First-principles data

Sn₅S₆ in R3̄m was studied in rev-vdW-DF2, where its volume per atom equals 24.0 Å³ per atom. ZnZr₄In₅ in P4/mmm was studied in PBEsol, where its volume per atom equals 20.9 Å³ per atom. Within PBEsol, Ba₄Sn₃Ge₉ in Cm is found to have a volume per atom of 25.2 Å³ per atom. Within PBEsol, InAl₃As₃Sb in Amm2 is found to have a volume per atom of 25.7 Å³ per atom. Sc₄BiS₃ in I4/mmm (ε_[110] = +2%, uniaxial) was studied in PET-OMAD-S (machine-learned potential), where its volume per atom equals 19.7 Å³ per atom. Within HSE06, NbRuFeIn in F-43m (+3% biaxial strain in the (001) plane) is found to have a volume per atom of 15.6 Å³ per atom. TiNbO₄ in C2/m was studied in PBEsol, where its volume per atom equals 12.6 Å³ per atom. FeNi2Co9N3 in P-3m1 was studied in r²SCAN, where its volume per atom equals 10.2 Å³ per atom.